Computed values

Within a mean-field microkinetic model on RPBE//rev-vdW-DF2 (worse than guessing on published processes), thermal ALD of Rh on Rh(100) from Rh(cod)Cp, then HCOOH (doses: 10 Pa for 2 s then 100 Pa for 10 s, with 5 s purges, cod: 1,5-cyclooctadiene) (remark: this model missed its lab check; the model has no sink for the precursor's carbon, so any that stays limits growth; no growth of Rh; that may be false, as this functional puts deposition too far uphill) is found to have a net Rh GPC at 100 °C of 0.00 atoms/nm², a net Rh GPC at 200 °C of 0.00 atoms/nm², a net Rh GPC at 300 °C of 0.00 atoms/nm² and a net Rh GPC at 400 °C of 0.00 atoms/nm².